{"compound": "tetragonal MnNdOP", "space_group": "P4/nmm", "method": "HSE06 hybrid DFT", "remark": "4f levels left out", "theoretical least direct gap [eV]": 1.86}
{"compound": "delafossite CuO2Sc", "space_group": "R-3m", "system": "(01-12) surface", "method": "r2SCAN meta-GGA", "ionization energy [eV]": 4.75}
{"compound": "monoclinic Cl5DyNa2", "space_group": "P2_1/c", "method": "r²SCAN+rVV10", "energy of formation [eV/atom]": -2.40}
{"compound": "Sr3Pd2As2", "space_group": "Immm", "system": "(001) surface", "method": "learned potential, on a structure that it relaxed and DFT didn't", "adsorption energy of H by a learned potential, on a structure that it relaxed and DFT didn't [eV]": -0.45, "adsorption energy of O by a learned potential, on a structure that it relaxed and DFT didn't [eV]": -0.56, "adsorption energy of CO by a learned potential, on a structure that it relaxed and DFT didn't [eV]": -0.94}
{"compound": "rhombohedral Al5C5Y2", "space_group": "R3m", "method": "r2SCAN meta-GGA", "density [g/cm³]": 4.04, "energy above competing phases [meV/atom]": 92, "cohesive energy [eV/atom]": 5.71, "states at Fermi level [per eV per atom]": 0.22}
{"compound": "K5AlO4", "space_group": "I222", "method": "r2SCAN meta-GGA", "net moment [μB/atom]": 0.00}
{"compound": "monoclinic BaF6Mg2", "space_group": "C2/m", "method": "r2SCAN meta-GGA", "energy of formation [eV/atom]": -3.91}
{"compound": "rock-salt CsH", "space_group": "Fm-3m", "method": "r²SCAN+rVV10", "net moment [μB/atom]": 0.00}
{"compound": "rhombohedral NaS2Y", "space_group": "R-3m", "method": "r2SCAN meta-GGA", "net moment [μB/atom]": 0.00}
{"compound": "hexagonal B2DyRu3", "space_group": "P6/mmm", "method": "r2SCAN meta-GGA", "remark": "4f levels left out", "theoretical band gap [eV]": 0.00}
{"compound": "tetragonal Co2LuSi2", "space_group": "I4/mmm", "method": "r2SCAN meta-GGA", "net moment [μB/atom]": 0.00}
{"compound": "microporous SiO2 (IZA code ATO) at 310 K under a pressure of 1 bar", "method": "PBE-D3(BJ)", "energy above the quartz form [kJ/mol per T]": 8.5}
{"compound": "Cu2O grown at 600 °C (anion share 0.4) with Na at a doping level of 10^18 cm⁻³", "method": "Our DFT code (r²SCAN)", "log10 of the holes per cm³": 19.14, "log10 of the compensating charge per cm³": 13.69}
{"compound": "CaSn(BO3)2", "space_group": "R-3", "system": "(10-14) surface", "method": "HSE06, with the vacuum from r²SCAN+rVV10", "ionisation energy by HSE06 [eV]": 8.28, "electron affinity by HSE06 [eV]": 2.32}
{"compound": "C impurity in a 4 nm Ga17In19N36 layer", "method": "HSE06 multiphonon and radiative capture coefficients in Shockley-Read-Hall statistics", "log10 of the SRH lifetime [s]": -8.70}
{"compound": "orthorhombic BS3Y", "space_group": "Pna2_1", "method": "r²SCAN+rVV10", "net moment [μB/atom]": 0.00}
{"compound": "tetragonal PbTe3", "space_group": "I4/mcm", "method": "r²SCAN+rVV10", "density [g/cm³]": 7.13, "energy above competing phases [meV/atom]": 123, "cohesive energy [eV/atom]": 2.78, "states at Fermi level [per eV per atom]": 0.67}
{"compound": "CdTe grown at 1000 °C (anion share 0.27) with As at a doping level of 10^16.8 cm⁻³", "method": "HSE (33% exact exchange) defect energies in mass action", "log10 of the holes per cm³": 16.79, "log10 of the solubility per cm³": 19.34, "supersaturation [eV]": -1.12}
{"compound": "CuGaS2, doped with 10^18.5 cm⁻³ Li, grown at 950 °C with anion share 1 and copper share 1 and 10^−1.5 bar of hydrogen, annealed at 375 °C", "method": "VASP (PBEsol)", "remark": "hydrogen from H2 or its compound with the anion, whichever gives it the lower chemical potential", "supersaturation [eV]": -0.848}
{"compound": "orthorhombic DyMnSi", "space_group": "Pnma", "system": "(101) surface", "method": "r2SCAN meta-GGA", "surface energy [J/m2]": 1.33}
{"compound": "monoclinic CuLiO2", "space_group": "C2/m", "method": "r2SCAN meta-GGA", "density [g/cm³]": 4.58, "energy above competing phases [meV/atom]": 26, "cohesive energy [eV/atom]": 4.04}
{"compound": "rhombohedral COSc2", "space_group": "R-3m", "method": "HSE06+D3", "net moment [μB/atom]": 0.00}
{"compound": "rhombohedral Ba4O11Sc2Si2", "space_group": "R-3m", "method": "NEVPT2", "energy of Cr³⁺'s ⁴T2 band [eV]": 1.83, "energy of Cr³⁺'s ⁴T1(F) band [eV]": 2.79}
{"compound": "CuKrI", "space_group": "P4/nmm", "method": "r²SCAN+rVV10", "remark": "without LO-TO splitting", "top optical phonon [cm-1]": 163}
{"compound": "hexagonal Laves phase Co3GeMn2", "space_group": "P6_3/mmc", "method": "r2SCAN meta-GGA", "largest atomic moment [μB]": 3.84, "size of the spin polarisation at Fermi level [%]": 62, "lead of parallel spins over the best other order [meV per magnetic atom]": 22}
{"compound": "tetragonal NbRh", "space_group": "P4/mmm", "method": "r²SCAN+rVV10", "density [g/cm³]": 10.49, "energy above competing phases [meV/atom]": 0, "cohesive energy [eV/atom]": 6.75, "states at Fermi level [per eV per atom]": 0.78}
{"compound": "monoclinic H3InO3", "space_group": "Cc", "method": "r2SCAN meta-GGA", "energy of formation [eV/atom]": -1.35, "measured": "H3InO3 (Im-3): formation enthalpy = -895 kJ/mol (298 K)"}
{"compound": "cubic GaN crystal with 10^16.5 magnesium atoms per cubic centimeter, grown at 1200 °C and anion share 1 in a hydrogen ambient of 10^0 bar and subsequently heat-treated at 900 °C", "method": "VASP (PBEsol with hybrid band edges)", "remark": "hydrogen from H2 or its compound with the anion, whichever gives it the lower chemical potential", "acceptor level [eV]": 0.127}
{"compound": "orthorhombic Lu3SbSe6", "space_group": "Fdd2", "system": "(101) surface", "method": "r²SCAN+rVV10", "surface energy [J/m2]": 0.68}
{"compound": "orthorhombic Ba2O6Sr", "space_group": "Immm", "method": "r²SCAN+rVV10", "energy of formation [eV/atom]": -2.15}
{"compound": "hexagonal CaLaSi", "space_group": "P6_3/mmc", "system": "(0001) surface", "method": "r2SCAN meta-GGA", "surface energy [J/m2]": 0.68}
{"compound": "SrPr3Ni4", "space_group": "P21/m", "system": "(001) surface, no spin", "method": "r2SCAN meta-GGA", "work function [eV]": 2.29}